Simulation summary

According to SCAN, ZnK2O2 (#71) has a cell volume per atom of 17.4 Å³ per atom.